{"formula": "CrAu₃", "sg": "Pm-3m", "case": "constrained to the CrIr₃ lattice", "xc": "HSE06", "DOS near EF (about ±0.2 eV) [states/eV per atom]": 0.224, "spin polarization near the Fermi level [%]": -27.68, "largest local magnetic moment (spin contribution) [μ_B]": 3.922}
{"formula": "TaRh", "sg": "Pnma", "xc": "OFR2", "DOS near EF (about ±0.2 eV) [states/eV per atom]": 0.514}
{"formula": "Heusler TaRu₂Al", "xc": "r²SCAN+SOC", "DOS near EF (about ±0.2 eV) [states/eV per atom]": 0.018}
{"formula": "V2CP2", "sg": "C2/m", "xc": "HSE06+D3(BJ)", "lowest optical-branch frequency at the BZ center (negative for an imaginary mode) [cm^-1]": 183.3}
{"formula": "Ga₄GeO₄", "sg": "I-4", "xc": "SevenNet-l3i5 (machine-learned potential)", "formation energy from the elements [eV per atom]": -1.15}
{"formula": "TiNi₂Si₂", "sg": "I4/mmm", "xc": "r2SCAN", "DOS near EF (about ±0.2 eV) [states/eV per atom]": 0.733}
{"formula": "ordered Mg₀.₂₅Cd₀.₂₅Zn₀.₅S", "sg": "I-42m", "xc": "r²SCAN+D3(BJ)-ATM", "orientationally averaged effective hole mass (harmonic average) [m_e]": 0.487}
{"formula": "Hf₈Co₂MgAg", "sg": "I4/mmm", "xc": "r2SCAN", "calculated band-gap energy [eV]": 0.00}
{"formula": "Cs₂NaTlF₆", "sg": "Fm-3m", "xc": "B3LYP", "calculated band-gap energy [eV]": 5.74}
{"formula": "AsBi₅", "sg": "Cm", "xc": "LDA", "average volume per atom [Å³/atom]": 32.3}
{"formula": "ordered BaSe₀.₅Te₀.₅", "sg": "R-3m", "xc": "r²SCANh", "calculated min. direct gap [eV]": 2.787}
{"formula": "HfWSe₄", "sg": "C2/m", "xc": "rVV10", "lowest optical-branch frequency at the BZ center (negative for an imaginary mode) [cm^-1]": 57.65}
{"formula": "ordered Mg₀.₂₅Cd₀.₅Zn₀.₂₅Te", "sg": "I-4", "xc": "PET-MAD-S 1.6 (machine-learned potential)", "formation energy from the elements [eV per atom]": -0.71}
{"formula": "Zr4Hf3TiGe4", "sg": "I-42m", "xc": "PBEsol", "single-crystal elastic constant C33 [GPa]": 281.7, "single-crystal elastic constant C44 [GPa]": 72.81, "Poisson's ratio (Hill)": 0.305, "polycrystalline longitudinal elastic wave velocity vl [km s⁻¹]": 4.802, "aggregate shear-wave velocity VS [km s⁻¹]": 2.544, "elastic Debye temperature θD [K]": 317.6}
{"formula": "CrB-type ScSi", "sg": "Cmcm", "case": "at 2.5 GPa", "xc": "HSE06", "DOS near EF (about ±0.2 eV) [states/eV per atom]": 0.396, "mean Fermi speed [10⁵ m/s]": 5.740}
{"formula": "Al₄Pb", "sg": "I4/m", "xc": "MACE-MPA-0 (machine-learned potential)", "lowest optical-branch frequency at the BZ center (negative for an imaginary mode) [cm^-1]": 86.56}
{"formula": "ordered TiPdGe₀.₅Si₀.₅", "sg": "R3m", "xc": "PBEsol", "orientationally averaged effective hole mass (harmonic average) [m_e]": 0.897, "shear modulus (VRH average) [GPa]": 58.59, "Hill-averaged Young's modulus [GPa]": 156.0, "single-crystal elastic constant C11 [GPa]": 247.8, "single-crystal elastic constant C12 [GPa]": 115.4}
{"formula": "CsBiF₄", "sg": "P4/mmm", "xc": "AM05", "calculated min. direct gap [eV]": 4.577}
{"formula": "Ge2SSeTe2", "sg": "P3m1", "xc": "vdW-DF-cx", "remark": "without LO-TO splitting", "highest-frequency Γ mode without LO–TO splitting [cm^-1]": 312}
{"formula": "tetragonal InTe", "experiment": "a = 8.437, c = 7.139 Å (TlSe type, tetragonal), density = 6.29 g/cm³ (298 K)", "xc": "r2SCAN", "unit-cell parameter a [angstrom]": 8.599, "cell parameter along the c axis [angstrom]": 7.208, "density [g/cm3]": 6.042, "average nearest-neighbour interatomic distance [angstrom]": 3.024, "average distance from Te to its 2 nearest neighbors [angstrom]": 2.830}
{"formula": "CdSnS₂", "sg": "C2/m", "case": "biaxially strained by -1.2% in the (001) plane", "xc": "PBEsol", "remark": "without LO-TO splitting", "highest-frequency Γ mode without LO–TO splitting [cm^-1]": 245}
{"formula": "Co2FeAl", "sg": "Fm-3m", "experiment": "saturation moment per atom = 1.32 μB (L2_1, 4 K)", "xc": "HSE06", "net spin moment [Bohr magnetons per atom]": 1.27}
{"formula": "Cd6Te5Se", "sg": "Cm", "case": "+0.75% biaxial strain in the (010) plane", "xc": "HSE06", "average volume per atom [Å³/atom]": 34.5}
{"formula": "MnCdTe₂", "sg": "P-4m2", "xc": "PBEsol+SOC", "net spin moment [Bohr magnetons per atom]": 1.25}